First-principles data

With r2SCAN, we obtain for Pd₈Al intermetallic (space group I4/mmm, tetragonal) a NN Pd–Pd separation of 2.70 angstrom and a minimum palladium–aluminum bond distance d_min of 2.72 angstrom.
With r2SCAN+U+rVV10, we obtain for the potassium manganese chloride KMn₂Cl₆ (space group C2/m, monoclinic) a DOS effective mass md* of the conduction band of 5.1 m0, a conduction-band effective DOS at room temperature of 2.9e+20 per cm³, an energy offset to the CBM of the other spin channel of 3.55 eV, a mh* of 13 m0, a hole DOS effective mass of 9.8 m0 and an effective density of states in the valence band at room temperature of 7.7e+20 per cm³.
Calculations on the strontium erbium rhenium oxide Sr₂ErReO₆ (space group Fm3̄m, cubic) with r2SCAN yield a per-atom electron population of the occupied Er(5d) states of 1.4, a band center ε_5d − EF of occupied Er states of -5.20 eV, a per-atom electron population of the occupied Re(5d) states of 4.3, a band center ε_5d − EF of occupied Re states of -5.25 eV, a per-atom electron population of the occupied O(2p) states of 5.0 and a band center ε_2p − EF of occupied O states of -4.67 eV.
Calculations on Sc4Bi2SbAs (space group P2/m) with r2SCAN+rVV10 yield an elastic stiffness constant C11 of 126 GPa, an elastic stiffness constant C12 of 40.8 GPa, an elastic stiffness constant C13 of 53.5 GPa, an elastic stiffness constant C22 of 126 GPa, an elastic stiffness constant C23 of 53.8 GPa and an elastic stiffness constant C33 of 114 GPa.